Computed values

r²SCAN on HSE06 geometries predicts that Co incorporated on the Sn sublattice in cassiterite (O2Sn) (charge -1, spin 2, about D2h symmetry, nucleus: Co with 6 O at 2.01 to 2.04 Å, part of the defect and with the most spin) (remark: transition-metal guests' couplings missed their lab check; the orbital term is left out, and may be large; in a test radical the isotropic part was over 25% off the all-electron value) has an isotropic hyperfine coupling constant of ⁵⁹Co of -145 MHz and a b(⁵⁹Co) (defined by A_∥ = a + 2b) of 41.5 MHz.